{"compound": "perovskite YGaO₃", "space_group": "No. 62", "system": "Cd on the Ga site, 1 in 8", "method": "DD-PBE0", "calculated maximum gap around the Fermi energy [eV]": 4.257, "calculated HOMO-LUMO energy gap ΔE_HL [eV]": 1.284, "M_tot per cell [Bohr magnetons]": 1, "maximum spin magnetic moment on a single atom [Bohr magnetons]": 0.224}
{"compound": "Zn₇SSe₆", "space_group": "No. 44", "system": "neutral missing Se atom (site 3 of 3), 28-atom cell, from the pure elements", "method": "vdW-DF-cx", "remark": "doubtful: it includes the strain energy of another functional's geometry", "formation energy [eV]": 3.37}
{"compound": "SrAu₂Zn₂(100)", "space_group": "No. 139", "system": "6.3 Å film", "method": "r²SCAN+D3(BJ)", "surface energy per unit area [J/m^2]": 1.08}
{"compound": "Tl₂Se₅", "space_group": "No. 12", "method": "HSE06", "formation enthalpy [eV per atom]": -0.15}